r²SCAN predicts that a NiW(110) slab (P4/mmm) (7.5 Å thin film) has a DOS near E<sub>F</sub> (about ±0.2 eV) of 0.899 states/eV per atom. GGA-PBEsol gives the (100) surface of HfZr5Au2Ag (Fmm2) (4.6 Å film) a DOS near E<sub>F</sub> (about ±0.2 eV) of 1.465 states/eV per atom. optB86b-vdW gives Zr<sub>2</sub>HfN<sub>3</sub> (Immm) a DOS near E<sub>F</sub> (about ±0.2 eV) of 0.319 states/eV per atom. r²SCAN gives an Al<sub>4</sub>TaTi(010) slab (Amm2) (5.9 Å thin film) a DOS near E<sub>F</sub> (about ±0.2 eV) of 0.561 states/eV per atom. GGA-PBEsol gives an eta-Sn<sub>4</sub>Au(001) slab (Ccce) (9.8 Å thin film) a DOS near E<sub>F</sub> (about ±0.2 eV) of 0.451 states/eV per atom. GGA-PBE gives an Al<sub>2</sub>Ga(001) slab (Immm) (4.3 Å thin film) a DOS near E<sub>F</sub> (about ±0.2 eV) of 0.422 states/eV per atom. GGA-PBEsol gives a RhRu(11-20) slab (R-3m) (4.0 Å thin film) a DOS near E<sub>F</sub> (about ±0.2 eV) of 1.481 states/eV per atom. revPBE predicts that LaCuSbO (P4/nmm) has a DOS near E<sub>F</sub> (about ±0.2 eV) of 0.383 states/eV per atom. GGA-PBEsol predicts that SnPdAg<sub>2</sub> (P2<sub>1</sub>/m) has a DOS near E<sub>F</sub> (about ±0.2 eV) of 0.346 states/eV per atom. GGA-PBE predicts that L12 FeNi<sub>3</sub> (Pm-3m) has a DOS near E<sub>F</sub> (about ±0.2 eV) of 0.755 states/eV per atom, an average electron speed at the Fermi level of 2.883 10⁵ m/s, a spin polarization P close to the Fermi level of -59.61 % and a highest spin magnetic moment among all atomic sites of 2.839 Bohr magnetons. When FeNi3 (Pm-3m) is measured, the ordered moment is 3.1 μB (single crystal, for Fe, 300 K, atomically ordered, neutron scattering). GGA-PBE predicts that a NiPtGe<sub>2</sub>(010) slab (Pmc2<sub>1</sub>) (6.1 Å thin film) has a DOS near E<sub>F</sub> (about ±0.2 eV) of 0.626 states/eV per atom. DFT-LDA gives the (001) surface of Hf2Au (I4/mmm) (11.5 Å film) a DOS near E<sub>F</sub> (about ±0.2 eV) of 1.380 states/eV per atom. GGA-PBE gives a TiGeSi(110) slab (C2/c) (7.6 Å thin film) a DOS near E<sub>F</sub> (about ±0.2 eV) of 0.628 states/eV per atom. r²SCAN gives a SnFe<sub>3</sub>(0001) slab (P6<sub>3</sub>/mmc) (4.3 Å thin film) a DOS near E<sub>F</sub> (about ±0.2 eV) of 0.804 states/eV per atom, a spin polarization P close to the Fermi level of -43.43 % and a highest spin magnetic moment among all atomic sites of 2.855 Bohr magnetons. MS2 predicts that a sheet of MoReS4 (Cm) (1 layer) has a DOS near E<sub>F</sub> (about ±0.2 eV) of 0.487 states/eV per atom. r²SCAN+rVV10 predicts that a sheet of TiOCl (Pmmn) (2 layers) has a DOS near E<sub>F</sub> (about ±0.2 eV) of 0.498 states/eV per atom.